First-principles data

| Crystal | System | Method | Remark | Ru 3d5/2 core-level binding energy relative to EF (calibrated against one experimental peak) [eV] | Ru 3d5/2 chemical shift referenced to the substrate's own Ru 3d5/2 line [eV] | Initial-state contribution to the Ru 3d5/2 core-level shift relative to the substrate peak [eV] | Final-state contribution to the Ru 3d5/2 core-level shift relative to the substrate peak [eV] |
|---|---|---|---|---|---|---|---|
| adsorbate-free Ru(0001) | surface Ru atom (bonded to H and 9 Ru, and to C of the adsorbate; level with the adsorbate-free surface's top heavy atom; one of 4 alike) beside intact adsorbed RuCp2, coverage 0.99 per nm² | r²SCAN ΔSCF on r²SCAN+rVV10 geometries | its lab check passed, but had no case like this; partly dissociated, with a bond stretched by over 18%; at best metastable, as a reacted form is lower | 279.75 | -0.24 | -0.28 | 0.04 |